Calculated properties

r2SCAN+rVV10 run on Cd5ZnSSe5 (space group R3), -0.5% biaxial strain in the (0001) plane finished: energy relative to the unstrained cell = 0.380 meV/atom, mean in-plane stress, positive in tension = -0.459 GPa
r2SCAN run on SrMgSe2 (space group R-3m), +1% biaxial strain in the (0001) plane finished: energy relative to the unstrained cell = 1.531 meV/atom, mean in-plane stress, positive in tension = 1.008 GPa